Simulation summary

## [Au(C2H3O2)(OH)]⁻(aq), linear, singlet, ligand bound by 1 carboxyl O; ligand, in any protonation state: acetate
ωB97M-V/SMD//B3LYP-D4 with no outer waters results
Wiberg bond order between gold and the coordinated carboxyl oxygen: 0.33
Au-OH bond order (Wiberg): 0.44